Simulation summary

| Crystal | Case | Method | Remark | Shortest Ru–H distance between the molecule and an inhibitor (Ru in the molecule, H in the inhibitor) [Å] | Height of the precursor Ru atom above the topmost heavy atom of the undisturbed layer [Å] | net Bader charge of the adsorbed molecule [e] |
|---|---|---|---|---|---|---|
| clean (100)-oriented TiN surface | (ethylcyclopentadienyl)(pyrrolyl)ruthenium adsorbed on a full inhibitor layer of acetic acid (bound by AcOH → C2H3O2* + ½ H2; 5.6 per nm²), cell footprint 1.78 nm² | r²SCAN+rVV10 | its electronic state is in doubt | 2.96 | 2.7 | 0.02 |